First-principles data

Compound; System; Method; Remark; Result
AlH(CH₃)₂ on Al-terminated θ-CuAl₂(001) with 6.8 preadsorbed CH₃ per nm²; 1.46 nm² surface supercell; rev-vdW-DF2; "the surface itself rearranges; the layer rearranges into a higher form than its reference, and a lower one may exist"; "nearest-neighbor distance from adsorbate Al to surface Al 2.65 Å; smallest bond length between C of the adsorbate and Al of the surface 2.33 Å; smallest bond length between H of the adsorbate and Al of the surface 1.74 Å; longest Al-C bond length in the adsorbate 2.06 Å; d_Al–H of the adsorbed species 1.71 Å"
Al(CH3CH(CH2)CH3)2(N(CH3)2) adsorbed on Al-terminated Al3Ti(110); -; rev-vdW-DF2; -; "nearest-neighbor distance from adsorbate Al to surface Al 2.95 Å; smallest bond length between N of the adsorbate and Al of the surface 2.00 Å; d_Al–C of the adsorbed species 2.02 Å; largest C-C bond length inside the adsorbate 1.54 Å; d_Al–N of the adsorbed species 2.02 Å; d_C–N of the adsorbed species 1.48 Å"
adsorbed Al(CH₃)₂Cl₂ on Al-terminated RuAl(100); -; rev-vdW-DF2; -; "nearest-neighbor distance from adsorbate Al to surface Al 2.60 Å; smallest bond length between Al of the adsorbate and Ru of the surface 2.62 Å; smallest bond length between C of the adsorbate and Al of the surface 2.27 Å; smallest bond length between Cl of the adsorbate and Al of the surface 2.34 Å; longest Al-C bond length in the adsorbate 2.15 Å; longest Al-Cl bond length in the adsorbate 2.47 Å"
Al(CH₃CH(CH₂)CH₃)2F surface species on the Al-terminated (110) facet of γ-phase TiAl; -; rev-vdW-DF2; -; "nearest-neighbor distance from adsorbate Al to surface Al 2.69 Å; smallest bond length between Al of the adsorbate and Ti of the surface 2.95 Å; smallest bond length between C of the adsorbate and Al of the surface 2.39 Å; smallest bond length between F of the adsorbate and Al of the surface 1.86 Å; longest Al-C bond length in the adsorbate 2.11 Å; largest C-C bond length inside the adsorbate 1.55 Å"
AlH(CH₃) on Al/Sc-terminated Al₃Sc(111); -; rev-vdW-DF2; some starts fell apart, so it may be short-lived; "nearest-neighbor distance from adsorbate Al to surface Al 2.70 Å; smallest bond length between Al of the adsorbate and Sc of the surface 2.72 Å; smallest bond length between H of the adsorbate and Sc of the surface 2.03 Å; d_Al–C of the adsorbed species 1.96 Å; d_C–H of the adsorbed species 1.10 Å; d_Al–H of the adsorbed species 1.68 Å"
AlH3(N(CH3)3) adsorbed on Ir(111) precovered with 11.6 Al per nm²; 1.03 nm² cell; rev-vdW-DF2; "the surface itself rearranges; an adsorbed state may be short-lived; the search may have missed a lower arrangement of the layer"; "nearest-neighbor distance from adsorbate Al to surface Al 2.59 Å; smallest bond length between Al of the adsorbate and Ir of the surface 2.85 Å; smallest bond length between H of the adsorbate and Al of the surface 1.66 Å; d_Al–N of the adsorbed species 2.15 Å; d_C–N of the adsorbed species 1.48 Å; longest Al-H bond length in the adsorbate 1.98 Å"
Al(N(CH3)2)2(CH3) adsorbed on Al-terminated Al3Ta(110); -; rev-vdW-DF2; -; "nearest-neighbor distance from adsorbate Al to surface Al 2.90 Å; smallest bond length between Al of the adsorbate and Ta of the surface 2.90 Å; smallest bond length between N of the adsorbate and Al of the surface 2.01 Å; d_Al–C of the adsorbed species 2.00 Å; d_Al–N of the adsorbed species 2.04 Å; d_C–N of the adsorbed species 1.48 Å"